1. Mg adatom defect in free-standing monolayer MoTe2 (2H phase): rev-vdW-DF2 favored charge state with the Fermi energy at the gap centre 0.00 e
2. monoclinic HfO2 [P21/c], C on O's site next to W on Hf's site, charge -1, spin 1/2, on the O site with 4 Hf at a mean 2.20 Å, about C1 symmetry, nucleus: C with 1 W at 1.85 Å and 3 Hf at 2.26 to 2.32 Å, part of the defect, 1.85 Å from the atom with the most spin: HSE06 hybrid DFT smallest-magnitude principal component of the carbon-13 HFC tensor -4.30 MHz, intermediate-magnitude principal value of the ¹³C hyperfine tensor -14.5 MHz, ¹³C hyperfine tensor eigenvalue with the largest absolute value -18.8 MHz, core-polarization correction to the ¹³C Fermi-contact hyperfine coupling 7.57 MHz
3. aqueous-phase [Sc(C6H5O7)(OH)(H2O)3]−, capped trigonal prismatic, singlet, ligand bound by 1 alcohol OH and 2 carboxyl O, protonated at coordinated alcohol O; ligand, in any protonation state: citrate: ωB97M-V/SMD//B3LYP-D4 with 12 explicit outer waters total IAO charge of the explicit outer hydration shell -0.22 e
4. AlN (10-10) face with all top aluminum sites singly occupied by OH and all top nitrogen sites singly occupied by hydrogen, Mo atom (bonded to 2 O and 2 Cl, and to 2 O of the surface) of intact adsorbed MoO2Cl2, surface coverage 1.08 nm⁻²: HSE06 ΔSCF on r2SCAN+rVV10 geometries (remark: not checked against measurements; the surface is metastable, as it has a lower form; less sure, as electrons probably drifted into a level that the hole pulls down; less sure for a transition metal in a compound) Mo 3d5/2 CLS (reference: Mo bonded to 2 O and 2 Cl in MoO2Cl2 gas) -2.23 eV
5. polar orthorhombic HfO2 (space group Pca2_1) with 6.25% of the cations replaced by La and 6.25% by V, fully relaxed, single Hf28La2V2O64 SQS: r2SCAN+rVV10 (remark: not checked against measurements; uncertain, as one strain is very soft) Hill-averaged bulk modulus 193 GPa, G_VRH 88 GPa
6. adsorbate-free Pt(111), Cl atom (in Cl2Si; bonded to Si; one of 2 alike) of reacted Si2Cl6 (split into Cl3Si (on Pt), Cl2Si (on Pt) and Cl (on Pt)), surface coverage 0.94 nm⁻²: RPBE ΔSCF on r2SCAN+rVV10 geometries (remark: not checked against measurements; other products may be lower) BE(Cl 2p3/2) + Φ(adsorbate-free surface) − BE(Cl 2p3/2, Cl bonded to Si in Si2Cl6 gas) -2.09 eV
7. hydroxylated m-ZrO2(-111) surface at a bridging OH coverage of 4.5 nm⁻², band of the O-H stretch of weakly hydrogen-bonded OH bonded to Zr (one mode per cell) at the reacting site after the step O-HfCl3* + H2O → O-HfCl2(OH)* + HCl (earlier: HfCl4 binds at O-H and loses Cl as HCl), A_cell = 1.3 nm²: r2SCAN+rVV10 (remark: not checked against measurements; the product may have lower forms) absolute IR intensity A per cell (E-field perpendicular to the surface) 17 km/mol
8. O_i near the a-HfO2/a-InGa3Zn2O8 interface, z = 4.1 Å into a-HfO2 (z = 0 at interface 2), bonding neighbors: q = 0, 2 Hf + 1 O, and q = -2, 5 Hf: HSE06 hybrid DFT (remark: one site in one model; a metastable level; its depth differs with its charge; this method missed its lab check) Fermi level above the amorphous InGa3Zn2O8 VBM at which charge states 0 and -1 have equal formation energy 2.12 eV, EC − Et (0/-1, a-InGa3Zn2O8) 0.74 eV, Fermi level above the amorphous HfO2 VBM at which charge states 0 and -1 have equal formation energy 2.02 eV, EC − Et (0/-1, a-HfO2) 3.53 eV
9. the reaction chd* → cyclo[CH2CHCHCHCHCH]* + H* on Mo(110) precovered with 1.1 PhMe per nm², 1.75 nm² cell, chd: 1,3-cyclohexadiene: rev-vdW-DF2 (remark: this method missed its lab check on clean surfaces' barriers) transition-state energy relative to the adsorbed reactant 0.27 eV
10. wurtzite ZnO [P63mc], Ru on Zn's site, charge 0, spin 2, about Cs symmetry, nucleus: O with 4 Zn at 1.97 to 1.98 Å, 3.59 Å from the atom with the most spin: DD-PBE0 on HSE06 geometries isotropic part of the ¹⁷O hyperfine tensor -0.55 MHz, axial component of the ¹⁷O hyperfine tensor, (A∥ − A_iso)/2 -0.33 MHz, nuclear quadrupole coupling constant of ¹⁷O -0.25 MHz, spin-up minus spin-down electron count in the atom's Voronoi cell 0.004 electrons
11. amorphous In-Ga-Zn oxide (In:Ga:Zn = 2:1:3), O atom (bonded to 2 In and 2 Zn; 3.70 Å from the defect) at an O vacancy (charge +2; the missing O was bonded to 3 In and 1 Zn; nearest metals Zn at 2.1 Å, In at 2.2 Å, In at 2.4 Å, In at 2.6 Å and In at 3.5 Å): r2SCAN meta-GGA (remark: not checked against measurements; a learned potential made the glass; includes a lasting rearrangement of the glass; without the cell's charged background, about 0.2 eV higher per unit of positive charge; with the core hole its sign may differ) O 1s XPS binding energy shift (initial-state approximation) referenced to the mean of all O sites in the defect-free film 0.30 eV, defect-induced initial-state shift in the O 1s binding energy of the same atom 0.14 eV
12. α-Al2O3(0001) bearing 15.3 bridging OH per nm² (hydroxylated), reaction O-H* + O-Sn(OH)3* → (O)2Sn(OH)2* + H2O (condensation; following O-H* + SnCl4 → O-SnCl3* + HCl and then O-SnCl3* + H2O → O-SnCl2(OH)* + HCl and then O-SnCl2(OH)* + H2O → O-SnCl(OH)2* + HCl and then O-SnCl(OH)2* + H2O → O-Sn(OH)3* + HCl; the grafted Sn is bonded to one O and two OH of the surface), lateral cell size 1.37 nm²: HSE06-D3(BJ)//r2SCAN+rVV10 (remark: not checked against measurements) reaction energy to the separated products 1.41 eV, best-site reaction energy to the separated products 1.03 eV, reaction energy with the products still adsorbed 0.41 eV, ΔE for desorption of the volatile product 1.00 eV
13. 4H-SiC [P6_3mc], phosphorus–carbon defect pair (P_Si–C_Si), 4H polytype, charge 0, spin 1/2, on the quasi-cubic site of Si and the quasi-cubic site of Si, about C1 symmetry, nucleus: Si with 4 C at 1.88 to 1.93 Å, 3.03 Å from the atom with the most spin: HSE06 hybrid DFT (remark: this charge is never the stable one; the isotropic part lacks core polarization) ²⁹Si Fermi contact term -22.6 MHz, ²⁹Si anisotropic HFCC A_aniso (A∥ = A_iso + 2A_aniso) -1.65 MHz
14. WCl5/SiH4 thermal ALD process for W on W(110), doses: 10 Pa for 2 s then 100 Pa for 10 s, with 5 s purges: a mean-field microkinetic model on r2SCAN+rVV10//rev-vdW-DF2 (worse than guessing on published processes) (remark: this model missed its lab check; some by-products' volatility is assumed; self-limited growth) net W deposition per ALD cycle at 400 °C 0.20 atoms/nm²
15. ordered Hf0.5Zr0.5O2 [Pc], strontium–magnesium defect pair (Sr_Hf–Mg_Hf), polar orthorhombic phase, Hf and Zr in alternate (001) planes, charge -1, spin 1/2, about C1 symmetry, nucleus: O with 1 O at 1.33 Å, 1 Mg at 2.13 Å and 1 Zr at 2.27 Å, with the most spin: HSE06 hybrid DFT (remark: this charge is never the stable one) isotropic part of the ¹⁷O hyperfine tensor -40.2 MHz, axial component of the ¹⁷O hyperfine tensor, (A∥ − A_iso)/2 -80.0 MHz, nuclear quadrupole coupling constant of ¹⁷O -14.8 MHz, ηQ 0.84, spin-up minus spin-down electron count in the atom's Voronoi cell 0.447 electrons, spin-up minus spin-down s occupation in the atom's PAW sphere 0.008 electrons
16. solution-phase equilibrium [Sc(C2O4)(H2O)5]⁺ ⇄ [Sc(C2O4)(OH)(H2O)4] + H⁺ (solvent: water), ligand, in any protonation state: oxalate: ωB97M-V/SMD//B3LYP-D4 with 12 explicit outer waters (remark: this method missed its lab check; the method's mean absolute error on like measurements is 1.6 log units) pKa value at 25 °C 6.7, ΔG° of reaction at 25 °C 38.3 kJ mol⁻¹